Relaxed structures from a DFT study of interstitial K in HfZrO4 (P21)

They can include metastable forms and reference structures, such as a clean host or a free molecule. Learned potentials proposed many of the starting structures, and made any amorphous part.

A periodic cell (Hf16KO64Zr16, charge -3), relaxed in DD-RSH-CAM:
97
Lattice="-0.0046 0 10.5321 10.0993 0 5.2652 -0.0023 10.1551 5.266" pbc="T T T"
O 2.213 0.705 1.917
Zr 1.221 2.526 2.425
Zr 3.926 0.05 2.813
O 2.912 3.191 3.306
O 0.08 1.286 3.701
O 5.166 1.359 3.892
O 0.203 6.255 3.861
O 0.287 3.792 4.023
O 2.873 5.859 4.537
O 2.818 0.753 4.558
O 7.824 0.834 4.575
Hf 3.826 2.548 5.149
Hf 6.172 0.096 5.45
Hf 1.252 5.093 5.418
O 2.204 3.344 6.018
O 7.239 3.285 6.003
O 2.202 8.333 6.018
O 0.114 1.431 6.194
O 9.918 1.236 6.399
O 4.85 1.324 6.508
O 4.889 6.364 6.487
O 4.872 3.834 6.735
O 2.232 0.739 7.204
O 7.214 0.766 7.246
O 7.198 5.721 7.207
O 2.275 5.834 7.19
Zr 1.18 2.494 7.722
Zr 6.247 7.674 7.688
Zr 6.218 2.594 7.751
Zr 1.242 7.601 7.764
Zr 3.868 0.005 8.088
Zr 3.941 5.109 8.079
Zr 8.908 5.109 8.065
O 7.975 3.215 8.56
O 2.868 3.278 8.6
O 8.036 7.724 8.667
O 2.868 8.402 8.662
O 0.116 1.179 9.049
O 5.19 1.289 9.099
O 0.18 6.341 9.119
O 5.225 6.416 9.116
O 0.157 3.776 9.296
O 5.303 3.824 9.259
O 0.182 8.892 9.38
O 5.211 8.942 9.366
O 2.83 0.69 9.825
O 2.852 5.851 9.81
O 7.999 5.501 9.902
O 7.884 0.77 10.061
Hf 8.989 2.63 10.229
Hf 3.866 2.51 10.277
Hf 3.898 7.617 10.367
Hf 8.771 7.353 10.582
Hf 1.21 5.038 10.711
Hf 1.214 10.093 10.717
Hf 6.2 5.013 10.842
O 2.069 3.165 11.153
O 7.228 8.532 11.233
O 7.205 3.285 11.307
O 2.234 8.341 11.297
O 4.497 3.894 11.585
O 4.972 1.299 11.76
O 10.091 6.316 11.761
O 4.932 6.455 11.772
O 9.858 3.79 11.96
O 4.875 8.954 11.971
O 9.943 8.863 12.057
O 7.568 6.257 12.223
O 2.18 5.76 12.404
K 8.195 1.623 12.659
Zr 5.845 2.99 13.022
Zr 1.227 7.525 13.037
Zr 6.236 7.71 13.001
Zr 4.037 5.066 13.305
Zr 8.871 5.075 13.348
Zr 8.897 10.145 13.304
O 2.903 8.338 13.883
O 7.904 8.442 13.922
O 7.782 3.474 13.999
O 5.324 6.441 14.415
O 5.223 8.936 14.607
O 0.315 8.682 14.714
O 5.093 3.904 14.817
O 7.943 5.843 15.059
Hf 3.871 7.606 15.628
Hf 8.951 7.595 15.641
Hf 8.909 2.558 15.654
Hf 6.267 5.128 15.978
Hf 6.219 10.024 16.045
Hf 1.179 10.091 15.99
O 7.126 8.05 16.345
O 9.918 6.321 16.996
O 9.895 3.802 17.213
O 4.73 8.871 17.172
O 9.937 8.844 17.306
O 6.978 9.762 18.005
Zr 8.831 9.612 19.05

A periodic cell (Hf16KO64Zr16, charge -4, net moment 1 μB), relaxed in DD-RSH-CAM:
97
Lattice="-0.0046 0 10.5321 10.0993 0 5.2652 -0.0023 10.1551 5.266" pbc="T T T"
O 0.096 1.478 1.047
Zr 1.187 2.64 2.43
Zr 4.005 0.072 2.77
O 2.886 3.324 3.328
O 5.262 1.32 3.83
O 0.182 6.435 3.88
O 0.367 1.465 3.956
O 0.134 3.92 4.003
O 2.893 0.686 4.539
O 2.863 5.721 4.594
Hf 3.849 2.509 5.046
Hf 1.123 5.046 5.447
Hf 6.236 0.034 5.492
Hf 1.109 0.104 5.562
O 2.093 3.086 5.833
O 7.237 3.338 5.972
O 2.159 8.487 6.069
O 4.998 6.328 6.43
O 4.855 1.28 6.47
O 4.849 3.795 6.613
O 7.333 1.021 7.01
O 2.157 0.746 7.222
O 7.282 5.889 7.17
O 1.824 4.94 7.402
Zr 6.23 2.59 7.72
Zr 1.194 2.719 7.704
Zr 1.73 7.025 7.729
Zr 6.238 7.632 7.758
Zr 3.849 5.074 7.971
Zr 3.874 0.009 8.078
Zr 8.917 5.173 8.094
K 1.081 9.623 8.078
O 2.947 3.119 8.613
O 7.871 3.403 8.607
O 3.037 8.445 8.609
O 7.93 8.383 8.63
O 0.172 1.344 9.039
O 5.213 1.284 9.063
O 5.237 6.397 9.118
O 0.193 6.396 9.205
O 5.204 3.841 9.348
O 0.174 3.857 9.33
O 5.338 8.94 9.342
O 7.789 0.834 9.686
O 2.74 5.99 9.663
O 2.877 0.738 9.802
O 7.894 5.893 9.842
Hf 8.93 2.542 10.268
Hf 3.882 7.693 10.323
Hf 3.846 2.537 10.381
Hf 8.975 7.717 10.396
Hf 1.152 0.067 10.573
Hf 6.228 5.094 10.683
Hf 1.15 5.166 10.693
O 7.212 3.253 11.186
O 2.256 3.485 11.204
O 2.118 8.389 11.18
O 7.246 8.456 11.333
O 4.96 1.294 11.678
O 4.839 6.362 11.693
O 9.643 9.132 11.694
O 9.834 1.326 11.761
O 9.957 6.412 11.772
O 9.777 3.838 11.853
O 4.737 8.902 11.89
O 4.885 3.821 11.958
O 2.455 1.042 12.348
O 7.231 0.73 12.416
O 7.172 5.712 12.441
O 2.207 5.874 12.438
Zr 6.301 2.581 12.944
Zr 1.195 7.673 13.018
Zr 6.126 7.66 13.049
Zr 8.901 0.071 13.324
Zr 3.879 5.085 13.304
Zr 8.907 5.203 13.323
Zr 8.295 9.703 13.283
O 7.946 3.277 13.846
O 8.006 7.745 13.825
O 2.835 8.336 13.919
O 5.182 6.325 14.386
O 5.24 3.808 14.557
O 0.217 8.945 14.558
O 5.082 8.847 14.698
O 9.703 9.174 14.961
O 7.898 0.791 15.057
O 7.965 5.645 15.158
Hf 8.919 2.58 15.632
Hf 8.884 7.548 15.712
Hf 3.742 7.514 15.766
Hf 6.225 5.053 15.915
Hf 6.201 10.145 15.892
O 7.235 8.396 16.474
O 9.936 6.402 17.076
O 9.903 3.913 17.209
O 4.91 8.897 17.266
O 9.963 8.944 17.363

A periodic cell (Hf16KO64Zr16, charge -5), relaxed in DD-RSH-CAM:
97
Lattice="-0.0046 0 10.5321 10.0993 0 5.2652 -0.0023 10.1551 5.266" pbc="T T T"
O 0.084 1.49 1.059
O 2.43 1.031 1.826
Zr 1.183 2.646 2.436
Zr 3.999 0.064 2.759
O 2.919 3.268 3.289
O 5.266 1.309 3.827
O 0.179 6.454 3.877
O 0.369 1.463 3.959
O 0.149 3.932 3.986
O 7.902 0.79 4.535
O 2.896 5.595 4.495
O 2.894 0.682 4.551
Hf 3.857 2.513 5.032
Hf 6.233 0.035 5.5
Hf 1.175 5.075 5.496
Hf 1.115 0.11 5.576
O 2.118 3.103 5.845
O 7.232 3.345 5.967
O 2.197 8.583 6.111
O 4.993 6.339 6.423
O 4.856 1.283 6.473
O 4.848 3.803 6.595
O 7.337 1.036 7.015
O 2.155 0.737 7.231
O 7.286 5.889 7.161
O 1.763 4.912 7.476
Zr 6.222 2.606 7.715
Zr 1.193 2.724 7.711
Zr 1.737 7.019 7.665
Zr 6.242 7.635 7.761
Zr 3.818 5.089 7.955
Zr 8.929 5.178 8.097
K 1.093 9.583 8.127
O 2.963 3.111 8.598
O 7.876 3.411 8.605
O 3.074 8.433 8.594
O 7.934 8.393 8.635
O 0.168 1.359 9.045
O 5.213 1.288 9.061
O 5.232 6.394 9.11
O 0.183 6.408 9.196
O 5.222 3.839 9.334
O 0.161 3.859 9.338
O 5.346 8.935 9.365
O 7.781 0.843 9.695
O 2.746 5.991 9.674
O 2.874 0.757 9.799
O 7.89 5.908 9.833
Hf 8.944 2.556 10.262
Hf 3.876 7.69 10.317
Hf 3.859 2.546 10.365
Hf 8.981 7.728 10.408
Hf 1.168 0.08 10.607
Hf 6.237 5.096 10.674
Hf 1.151 5.176 10.681
O 7.224 3.26 11.182
O 2.26 3.488 11.192
O 2.107 8.392 11.165
O 7.247 8.463 11.343
O 4.952 1.292 11.67
O 4.848 6.361 11.684
O 9.646 9.142 11.719
O 9.84 1.337 11.765
O 9.779 3.834 11.845
O 9.912 6.415 11.782
O 4.898 3.809 11.928
O 4.722 8.898 11.898
O 7.237 0.735 12.419
O 7.17 5.708 12.44
O 2.206 5.878 12.418
Zr 6.307 2.572 12.936
Zr 1.183 7.674 13.019
Zr 6.111 7.67 13.062
Zr 8.905 0.081 13.335
Zr 3.889 5.067 13.263
Zr 8.916 5.202 13.311
Zr 8.287 9.717 13.296
Zr 3.879 10.152 13.367
O 7.949 3.264 13.84
O 7.988 7.762 13.831
O 2.813 8.31 13.931
O 5.184 6.31 14.373
O 5.259 3.798 14.536
O 0.219 8.96 14.58
O 5.062 8.846 14.698
O 9.677 9.188 14.981
O 7.959 5.644 15.146
Hf 8.915 2.586 15.637
Hf 8.879 7.543 15.704
Hf 3.622 7.379 15.776
Hf 6.217 5.063 15.905
Hf 6.184 10.122 15.89
O 7.242 8.392 16.474
O 9.934 6.408 17.071
O 9.902 3.924 17.2
O 4.958 8.919 17.3
O 9.966 8.956 17.378

A periodic cell (Hf16KO64Zr16, net moment 1 μB), relaxed in DD-RSH-CAM with forces of up to 0.17 eV/Å left:
97
Lattice="-0.0046 0 10.5321 10.0993 0 5.2652 -0.0023 10.1551 5.266" pbc="T T T"
O 2.027 0.411 2.128
Zr 1.186 2.416 2.464
O 5.198 1.294 3.824
O 0.163 1.299 3.861
O 0.173 6.373 3.855
O 0.159 3.842 4.096
O 2.838 0.787 4.562
O 2.868 5.814 4.635
Hf 3.845 2.521 5.13
Hf 1.159 0.027 5.443
Hf 6.252 0.028 5.414
Hf 1.15 5.108 5.465
O 2.193 3.317 5.979
O 7.307 3.341 6.037
O 2.132 8.267 5.979
O 4.889 1.302 6.42
O 9.779 1.287 6.54
O 4.853 6.383 6.498
O 4.898 3.827 6.819
O 2.13 0.775 7.194
O 7.222 0.758 7.155
O 2.151 5.816 7.22
O 7.218 5.837 7.247
Zr 1.136 2.573 7.715
Zr 1.208 7.688 7.723
Zr 6.252 2.535 7.751
Zr 6.213 7.629 7.773
Zr 8.896 0.029 8.055
Zr 3.837 5.098 8.063
Zr 8.917 5.081 8.108
Zr 3.862 10.15 8.071
O 7.913 3.306 8.627
O 2.906 8.342 8.626
O 7.907 8.392 8.632
O 2.76 3.351 8.668
O 5.359 1.109 9.038
O 0.156 1.323 9.113
O 5.171 6.325 9.14
O 0.07 6.455 9.098
O 0.16 8.933 9.341
O 5.234 8.905 9.311
O 0.142 3.91 9.352
O 5.154 3.723 9.457
O 2.99 0.133 9.845
O 7.921 0.754 9.818
O 7.911 5.842 9.831
O 2.673 5.962 9.79
Hf 3.747 1.999 9.943
Hf 8.932 2.55 10.365
Hf 3.86 7.634 10.365
Hf 8.936 7.653 10.376
Hf 0.892 5.344 10.622
Hf 6.225 0.007 10.692
Hf 6.267 5.022 10.744
Hf 1.171 0.064 10.78
O 1.966 2.193 11.04
K 3.271 4.168 11.168
O 7.312 3.302 11.265
O 7.281 8.426 11.251
O 2.222 8.451 11.282
O 4.845 1.33 11.664
O 9.905 1.314 11.739
O 4.809 6.349 11.748
O 9.917 6.386 11.743
O 4.926 8.882 11.873
O 9.911 8.919 11.945
O 9.92 3.852 11.977
O 5.237 4.027 12.329
O 7.242 0.736 12.421
O 2.094 5.812 12.42
O 7.267 5.926 12.424
Zr 1.177 7.627 13.018
Zr 6.227 7.651 12.981
Zr 6.283 2.515 13.057
Zr 3.826 10.033 13.219
Zr 8.92 0.018 13.337
Zr 8.865 5.13 13.313
Zr 3.918 5.198 13.539
O 2.863 3.29 13.716
O 2.943 8.104 13.794
O 7.895 3.354 13.922
O 7.88 8.401 13.887
O 5.29 6.372 14.45
O 5.255 8.84 14.569
O 0.188 8.937 14.606
O 5.129 3.855 14.799
O 7.871 0.844 15.036
O 7.897 5.86 15.115
Hf 8.945 2.574 15.644
Hf 8.835 7.724 15.615
Hf 3.861 7.689 15.655
Hf 6.24 5.103 16.039
O 7.199 8.377 16.549
O 9.793 6.464 17.026
O 10.084 3.878 17.202
O 4.854 8.917 17.218
O 9.919 8.94 17.218

A periodic cell (Hf16KO64Zr16, charge -1, net moment 2 μB), relaxed in DD-RSH-CAM with forces of up to 0.13 eV/Å left:
97
Lattice="-0.0046 0 10.5321 10.0993 0 5.2652 -0.0023 10.1551 5.266" pbc="T T T"
O 2.201 0.645 1.859
Zr 1.22 2.305 2.423
O 2.925 3.149 3.283
O 0.103 1.23 3.781
O 5.203 1.222 3.826
O 0.08 6.375 3.86
O 0.094 3.78 4.162
O 7.858 0.738 4.541
O 2.763 0.802 4.469
O 2.821 5.838 4.509
Hf 3.836 2.529 5.044
Hf 1.136 0.023 5.415
Hf 1.149 5.089 5.53
O 2.214 3.332 5.975
O 7.248 3.283 5.999
O 2.192 8.326 6.002
O 9.965 1.19 6.39
O 4.872 1.253 6.418
O 4.862 6.318 6.455
O 4.875 3.79 6.666
O 2.221 0.839 7.128
O 7.242 0.749 7.166
O 2.18 5.832 7.172
O 7.247 5.829 7.16
Zr 1.196 2.516 7.725
Zr 6.194 2.509 7.7
Zr 1.18 7.628 7.742
Zr 6.19 7.601 7.764
Zr 3.874 5.069 8.016
Zr 3.848 0.008 8.057
Zr 8.819 5.013 8.077
Zr 3.871 10.077 8.111
O 2.818 3.325 8.63
O 7.833 3.288 8.647
O 7.847 8.364 8.632
O 2.839 8.325 8.654
O 0.14 1.25 9.056
O 5.191 1.265 9.08
O 0.157 6.308 9.053
O 5.184 6.304 9.064
O 0.137 3.752 9.31
O 5.211 3.788 9.289
O 0.166 8.86 9.322
O 5.184 8.849 9.377
O 2.802 5.785 9.726
O 7.864 0.723 9.794
O 2.795 0.845 9.787
O 7.855 5.837 9.778
Hf 8.914 7.593 10.35
Hf 3.867 2.541 10.352
Hf 8.889 2.492 10.364
Hf 1.124 5.004 10.477
Hf 3.745 7.472 10.516
Hf 6.264 5.013 10.645
Hf 6.196 10.107 10.684
O 2.217 8.601 11.212
O 7.29 3.282 11.279
O 2.209 3.357 11.26
O 7.285 8.408 11.29
O 5.127 6.36 11.635
O 4.861 1.233 11.703
O 9.91 1.28 11.714
O 9.892 6.344 11.742
O 4.906 3.74 11.865
O 9.949 3.804 11.995
O 4.872 8.862 12.015
O 9.933 8.855 11.956
O 2.793 6.46 12.168
O 7.224 0.719 12.431
O 7.294 5.81 12.44
Zr 1.228 7.77 12.945
Zr 6.221 2.494 12.994
Zr 6.263 7.617 12.985
K 1.474 4.96 13.208
Zr 4.112 5.097 13.249
Zr 8.877 5.041 13.306
Zr 8.872 10.085 13.295
O 7.896 3.233 13.882
O 7.924 8.323 13.905
O 2.807 8.544 14.034
O 5.3 6.391 14.424
O 5.28 3.762 14.595
O 0.079 8.903 14.614
O 5.215 8.89 14.606
O 7.929 5.763 15.106
Hf 8.885 2.483 15.634
Hf 3.856 7.583 15.609
Hf 8.917 7.577 15.652
Hf 1.198 10.077 15.883
Hf 6.231 5.057 15.959
Hf 6.214 10.107 15.966
O 7.203 8.313 16.503
O 10.076 6.289 16.926
O 9.77 8.875 17.13
O 9.876 3.701 17.21
O 4.856 8.854 17.245
Zr 8.889 10.13 18.583
